Task: estimate the HSE result for Sr4O2TeSe (Amm2, No. 38).
Answer: calculated band gap 2.36 eV

Q: What does LDA give for the Ta5NbW6(001) surface (Immm, No. 71) (13.6 Å film)?
A: The calculated band gap is 0.00 eV.

Task: estimate the GGA-PBEsol result for the (001) surface of IrAsTe (P213) (6.2 Å film).
Answer: calculated band gap 0.34 eV

Task: estimate the HISS result for the KNaTeBr6(11-20) surface (P312, No. 149) (7.3 Å film).
Answer: calculated band gap 3.29 eV

Q: What does LDA give for the (0001) surface of Fe2Co3 (R-3m) (4.0 Å film)?
A: The calculated band gap is 0.00 eV.

Task: estimate the r²SCAN+D3(BJ) result for Nb2TaMo3W3 (Cm).
Answer: calculated band gap 0.00 eV

Task: estimate the HISS result for CaTi2WO8 (C2/m, No. 12).
Answer: calculated band gap 4.24 eV

Q: What does r²SCAN+D3(BJ)-ATM give for the Ti4GaC2Se(11-20) surface (P-6m2, No. 187) (4.7 Å film)?
A: The calculated band gap is 0.00 eV.

Q: What does SOGGA give for the Y4Ag(101) surface (I4/mmm, No. 139) (6.9 Å film)?
A: The calculated band gap is 0.00 eV.

Task: estimate the HSE result for the Sc3Ir2Co(10-10) surface (P-3m1, No. 164) (3.9 Å film).
Answer: calculated band gap 0.00 eV

Q: What does LDA give for V3CrAl5 (Imm2, No. 44)?
A: The calculated band gap is 0.00 eV.

Task: estimate the mBJ result for PdSnF6 (R-3m, No. 166).
Answer: calculated band gap 2.22 eV